{"formula": "dissociation of adsorbed IrCl into adsorbed Ir and Cl on Ir(111) with 9.7 preadsorbed O atoms per nm²", "case": "slab cell with a surface area of 1.03 nm²", "xc": "harmonic transition-state theory on optB88-vdW//rev-vdW-DF2", "remark": "the same calculation in rev-vdW-DF2 missed its lab check on clean surfaces' barriers; the layer rearranges into a higher form than its reference, and a lower one may exist; the barrier may be too high, as the path starts above the reactants' lowest state; the saddle has no imaginary mode on a rigid slab; the search may have missed a lower arrangement of the layer", "log10 of the rate constant of the forward reaction in s⁻¹ at 200 °C": -11.8, "log10 of the rate constant of the forward reaction in s⁻¹ at 300 °C": -7.6, "log10 of the rate constant of the forward reaction in s⁻¹ at 400 °C": -4.6, "log10 of the site-normalized backward rate constant in s⁻¹ at unit coverages, 300 °C": -1.3}